[DFT-r2SCAN] berdesinskiite (TiV₂O₅): magnetization M = 0.50 μB/atom
[r²SCAN+D4] AgPaSe₃ (space group Cmc2₁): magnetization M = 0.00 μB/atom
[DFT-r2SCAN] KLiFe₂O₄ (space group R3): magnetization M = 0.00 μB/atom
[DFT-r2SCAN] RbNaPtAs₂ (space group Cmme): magnetization M = 0.00 μB/atom
[DFT-PBE] LiNiB (space group P6₂22): magnetization M = 0.00 μB/atom
[DFT-r2SCAN] RbK₃O₂ (space group P4₂/mcm): magnetization M = 0.00 μB/atom
[r²SCAN+rVV10] YbIn₂Se₄ (space group Cccm): magnetization M = 0.00 μB/atom
[r²SCAN+U] Cs₂VO₃ (space group Cmcm): magnetization M = 0.00 μB/atom
[HSEsol] Mg₂SiSe₄ (space group I4̄2m): magnetization M = 0.00 μB/atom
[DFT-r2SCAN] La3Pd3GeP2 (space group P63/mmc): magnetization M = 0.00 μB/atom
[DFT-r2SCAN] Ta₂Ni₉Zn (space group P4/mmm): magnetization M = 0.00 μB/atom
[DFT-r2SCAN] Na₃Pd₂Sb (space group Amm2): magnetization M = 0.00 μB/atom
[DFT-r2SCAN] CrZnSbTe (space group P6₃mc) (remark: the magnetic order is undecided): magnetization M = 0.76 μB/atom
[DFT-r2SCAN] EuZr(BO₃)₂ (space group P6₃/m) (remark: the magnetic order is undecided): magnetization M = 0.70 μB/atom
[DFT-PBE] Ti3GaB4 (space group P-6m2): magnetization M = 0.00 μB/atom
[DFT-r2SCAN] K2BaPo2 (space group P-3m1): magnetization M = 0.00 μB/atom